DFT results

the gas-phase dissociative ionization e⁻ + SnH(OMe) → Sn(OMe) + H⁺ + 2 e⁻ by PBE0-D3(BJ)//ωB97X-D3(BJ) (remark: not checked against measurements) -> thermochemical threshold at 0 K 16.21 eV
the gas-phase dissociative electron attachment e⁻ + CFCl2 → CCl2⁻ + F by PBE0-D3(BJ)//ωB97X-D3(BJ) (remark: not checked against measurements) -> thermochemical threshold at 0 K 2.66 eV
InO⁺ (weakly bound cluster of fragments) + OH + 2e⁻ product channel of electron collisions with InO(OH) in the gas phase by CCSD(T)//ωB97X-D3(BJ) (remark: not checked against measurements; a large triples correction) -> thermochemical threshold at 0 K 11.99 eV
gas-phase dissociative ionization e⁻ + HfF(NMe2) → HfF + NMe2⁺ + 2 e⁻ by ωB97M-V//ωB97X-D3(BJ) (remark: not checked against measurements; a ground state's spin is unsure; the ion is taken intact, though it has a lower isomer) -> thermochemical threshold at 0 K 12.64 eV
gas-phase ion-pair formation e⁻ + InMe2(OCH2CF3) → InMe2⁺ + OCH2CF3⁻ + e⁻ by PBE0-D3(BJ)//ωB97X-D3(BJ) (remark: not checked against measurements) -> thermochemical threshold at 0 K 6.97 eV
gas-phase dissociative electron attachment e⁻ + WO2(OMe)2 → WO(OMe)2 + O⁻ by PBE0-D3(BJ)//ωB97X-D3(BJ) (remark: not checked against measurements) -> thermochemical threshold at 0 K 5.56 eV
gas-phase electron-impact dissociative ionization SnCl2(CO) + e⁻ → CO⁺ + SnCl2 + 2e⁻ by r2SCAN-D4//ωB97X-D3(BJ) (remark: not checked against measurements) -> thermochemical threshold at 0 K 14.03 eV
the gas-phase dissociative electron attachment e⁻ + MoSF3 → MoSF2 + F⁻ by r2SCAN-D4//ωB97X-D3(BJ) (remark: not checked against measurements) -> thermochemical threshold at 0 K 1.55 eV
electron-attachment-induced cleavage of vapor-phase MoH2Cl3 into neutral MoHCl3 and the atomic hydrogen anion by B2GP-PLYP-D3(BJ)//ωB97X-D3(BJ) (remark: not checked against measurements) -> thermochemical threshold at 0 K 1.35 eV
gas-phase reaction e + NbOCl → NbO + Cl⁺ + 2e by CCSD(T)//ωB97X-D3(BJ) (remark: not checked against measurements; some of this molecule's thresholds have a large triples correction) -> thermochemical threshold at 0 K 17.34 eV
gas-phase dissociative ionization e⁻ + tBuI → CH3CICH3 + CH3⁺ + 2 e⁻, parent molecule: tert-butyl iodide by ωB97M-V//ωB97X-D3(BJ) -> thermochemical threshold at 0 K 13.45 eV
gas-phase dissociative ionization e⁻ + nPrNH2 → C2H5⁺ + CH2NH2 + 2 e⁻, parent molecule: propylamine by ωB97M-V//ωB97X-D3(BJ) -> thermochemical threshold at 0 K 11.39 eV
the gas-phase dissociative ionization e⁻ + AlMe3(OMe2) → AlMe2(OMe2) + CH3⁺ + 2 e⁻ by CCSD(T)//ωB97X-D3(BJ) (remark: not checked against measurements) -> thermochemical threshold at 0 K 13.49 eV
gas-phase electron-impact dissociative ionization e + WOBr4 → WBr4⁺ + O + 2e by ωB97M-V//ωB97X-D3(BJ) (remark: not checked against measurements) -> thermochemical threshold at 0 K 13.62 eV
the gas-phase dissociative ionization e⁻ + GaCl(NMe2)2 → GaCl(NMe2) + NMe2⁺ + 2 e⁻ by r2SCAN-D4//ωB97X-D3(BJ) (remark: not checked against measurements; a ground state's spin is unsure; the ion is taken intact, though it has a lower isomer) -> thermochemical threshold at 0 K 11.43 eV
dissociative electron ionisation of isolated Ge(OAc)2 (products: Ge(OAc), rearranged OAc⁺, 2 e⁻) by ωB97M-V//ωB97X-D3(BJ) (remark: not checked against measurements) -> thermochemical threshold at 0 K 11.86 eV
gas-phase DEA reaction ZrF3(NH2) + e⁻ → ZrF2(NH2)⁻ + F by PBE0-D3(BJ)//ωB97X-D3(BJ) (remark: not checked against measurements) -> thermochemical threshold at 0 K 6.00 eV
gas-phase dissociative electron attachment e⁻ + AlMe2(nBu) → AlMe2⁻ + nBu by B2GP-PLYP-D3(BJ)//ωB97X-D3(BJ) (remark: not checked against measurements) -> thermochemical threshold at 0 K 2.47 eV
the gas-phase dissociative electron attachment e⁻ + IrCl3(OH) → IrCl3⁻ + OH by B2GP-PLYP-D3(BJ)//ωB97X-D3(BJ) (remark: not checked against measurements; a ground state's spin is unsure) -> thermochemical threshold at 0 K -0.83 eV
gas-phase dissociative electron attachment e⁻ + PMe2(iPr) → PMe2 + iPr⁻ by PBE0-D3(BJ)//ωB97X-D3(BJ) (remark: not checked against measurements) -> thermochemical threshold at 0 K 3.15 eV
gas-phase ion-pair process e⁻ + ScCl2(SH) → ScCl2⁺ + SH⁻ + e⁻ by r2SCAN-D4//ωB97X-D3(BJ) (remark: not checked against measurements) -> thermochemical threshold at 0 K 8.76 eV
gas-phase reaction e + AuCl(PF3) → Au(PF3) + Cl⁺ + 2e by B2GP-PLYP-D3(BJ)//ωB97X-D3(BJ) (remark: not checked against measurements) -> thermochemical threshold at 0 K 17.39 eV
the gas-phase dissociative ionization e⁻ + TeO2Br2 → TeOBr2 + O⁺ + 2 e⁻ by B2GP-PLYP-D3(BJ)//ωB97X-D3(BJ) (remark: not checked against measurements) -> thermochemical threshold at 0 K 15.64 eV
electron-attachment-induced cleavage of vapor-phase MoHF2 into neutral MoF2 and the atomic hydrogen anion by B2GP-PLYP-D3(BJ)//ωB97X-D3(BJ) (remark: not checked against measurements) -> thermochemical threshold at 0 K 2.11 eV